Rb3Co2Br8 (R-3m, rhombohedral) was studied in r²SCAN+U+rVV10, where its current spin polarization equals 100 %.
Within r²SCAN+U, Cu2V6O15 (P-1, triclinic) is found to have a current spin polarization of 100 %.
Within r²SCAN, Sr8Rh3IrO16 (I-4) is found to have a current spin polarization of -100 %.
Within r²SCAN+rVV10, KBeCrTe3 (Cmcm, orthorhombic) is found to have a current spin polarization of 86 %.
Within r²SCAN, SrRhAsF (P4/nmm, tetragonal) is found to have a current spin polarization of 22 %.
Within r²SCAN+U, Ba3NiO5 (I4/mcm) is found to have a current spin polarization of -100 %.
Tl3AgU2Te6 (C2/m, monoclinic) was studied in r²SCAN+rVV10, where its current spin polarization equals 100 %.
Within r²SCAN+U, CuMg14VO16 (Pmmm) is found to have a current spin polarization of -27 %.
Within r²SCAN, KRh2O4 (Pm) is found to have a current spin polarization of 8 %.
LaRh4O8 (R-3m, rhombohedral) was studied in r²SCAN, where its current spin polarization equals -99 %.
Within r²SCAN+U, Li4FeO(PO4)2 (C2/m, monoclinic) is found to have a current spin polarization of 100 %.
EuMg5Bi2Sb2 (P-3m1, trigonal) was studied in r²SCAN+rVV10, where its current spin polarization equals 99 %.